Computed values

With MACE-MPA-0 (machine-learned potential), we obtain for a neutral copper antisite on the aluminum site (CuAl) (site 5 of 5) in Ag2 Al5 Cu5 (space group P3m1) (48-atom cell, from the pure elements) a formation enthalpy of -0.20 eV.
Calculations on a neutral N vacancy in K2NaAg3C6N6 (space group P-31m) (36-atom cell, from the pure elements) with PBEsol yield a formation enthalpy of 5.78 eV.
With rSCAN, we obtain for a neutral nitrogen vacancy defect (VN) (next to 1 Nb and 3 Ta) in C2 N2 Nb1 Ta3 (space group P3m1) (32-atom cell, from the pure elements) (remark: doubtful: it includes the strain energy of another functional's geometry) a formation enthalpy of 2.10 eV.
With HSE06, we obtain for a neutral phosphorus interstitial (Pᵢ) in As3 P1 S3 Y8 (space group R3̄m) (30-atom cell, from the pure elements) (remark: doubtful: it includes the strain energy of another functional's geometry) a formation enthalpy of -4.00 eV.
Calculations on neutral carbon in an interstitial position (Cᵢ) in La4 Pt1 (space group I4/m) (25-atom cell, from the pure elements) with MS0 (remark: doubtful: it includes the strain energy of another functional's geometry) yield a formation enthalpy of -0.08 eV.
With PBEsol, we obtain for a neutral tungsten vacancy defect (VW) (site 1 of 3) in Mo1 Ta2 W5 (space group Pbam) (32-atom cell, from the pure elements) a formation enthalpy of 3.96 eV.
With r2SCAN+SOC, we obtain for a neutral sulfur vacancy defect (VS) in Cd2 Hg2 S1 Se3 (space group P3m1) (32-atom cell, from the pure elements) (remark: doubtful: it includes the strain energy of another functional's geometry) a formation enthalpy of 1.62 eV.
Calculations on neutral hydrogen in an interstitial position (Hᵢ) in N1 Nb1 Ta1 (space group P3̄m1) (24-atom cell, from the pure elements) with LDA (remark: doubtful: it includes the strain energy of another functional's geometry) yield a formation enthalpy of -0.26 eV.
Calculations on a neutral magnesium vacancy defect (VMg) in Mg6 Y2 Zr1 (space group P6/mmm) (27-atom cell, from the pure elements) with LDA (remark: doubtful: it includes the strain energy of another functional's geometry) yield a formation enthalpy of 1.42 eV.
With PBEsol, we obtain for a neutral Mn vacancy in MnCo2Ge (space group P4/mmm) (32-atom cell, from the pure elements) a formation enthalpy of 1.86 eV.
With r2SCAN+rVV10, we obtain for a neutral molybdenum vacancy defect (VMo) (next to 7 Nb and 1 Ti) in Mo6 Nb5 Ti1 (space group Immm) (24-atom cell, from the pure elements) a formation enthalpy of 3.09 eV.
With N12, we obtain for a neutral indium vacancy defect (VIn) (next to 10 Hf and 2 In) in Hf5 In3 (space group Cmmm) (32-atom cell, Hf-rich) (remark: doubtful: it includes the strain energy of another functional's geometry) a formation enthalpy of 2.85 eV.
Calculations on a neutral oxygen vacancy defect (Va_{O}) (next to 3 Ca and 3 V) in Ca2 O3 V1 (space group C2/m) (48-atom cell, from the pure elements) with HSE06 (remark: doubtful: it includes the strain energy of another functional's geometry) yield a formation enthalpy of 6.18 eV.
Calculations on a neutral palladium vacancy defect (VPd) in Ba1 Ca3 Pd1 (space group Pm3̄m) (40-atom cell, from the pure elements) with PBEsol yield a formation enthalpy of 1.30 eV.
Calculations on a neutral indium antisite on the gallium site (InGa) (site 1 of 3) in As1 Ga1 In1 Sb1 (space group Cm) (36-atom cell, from the pure elements) with HSE06 yield a formation enthalpy of 0.15 eV.
With r2SCAN+SOC, we obtain for a neutral Sr interstitial in SrCa3Zn (space group Cm) (30-atom cell, from the pure elements) (remark: doubtful: it includes the strain energy of another functional's geometry) a formation enthalpy of 1.00 eV.
With LDA, we obtain for a neutral indium vacancy defect (VIn) in zinc-blende indium arsenide (space group F4̄3m) (32-atom cell, As-rich) (remark: doubtful: it includes the strain energy of another functional's geometry) a formation enthalpy of 2.90 eV.
Calculations on a neutral Pd vacancy (next to 8 Pd and 4 Ta) in TaPd6Bi (space group P4/mmm) (32-atom cell, from the pure elements) with r2SCAN yield a formation enthalpy of 1.82 eV.
Calculations on a neutral Sc vacancy in Sc2AsTe (space group P63/mmc) (32-atom cell, from the pure elements) with PBEsol yield a formation enthalpy of 2.88 eV.
With vdW-DF-C09, we obtain for a neutral Al-on-As antisite in AlAsSe3 (space group C2/m) (30-atom cell, from the pure elements) (remark: doubtful: it includes the strain energy of another functional's geometry) a formation enthalpy of -1.49 eV.
Calculations on a neutral sulfur vacancy defect (VS) (4-fold site) in Au1 Hf4 S8 (space group I4̄m2) (26-atom cell, from the pure elements) with PET-OMat-S (machine-learned potential) yield a formation enthalpy of 1.44 eV.
With r2SCAN, we obtain for a neutral nickel vacancy defect (VNi) in Ni1 Ti2 (space group I4/mcm) (24-atom cell, Ni-rich) a formation enthalpy of 2.11 eV.
Calculations on a neutral silicon interstitial (Siᵢ) in C1 Si9 Sn2 (space group P3m1) (36-atom cell, from the pure elements) with WC (remark: doubtful: it includes the strain energy of another functional's geometry) yield a formation enthalpy of 2.05 eV.
Calculations on a neutral arsenic antisite on the gallium site (AsGa) (site 2 of 3) in As1 Ga3 P2 (space group Cc) (36-atom cell, from the pure elements) with MACE-MPA-0 (machine-learned potential) yield a formation enthalpy of 1.78 eV.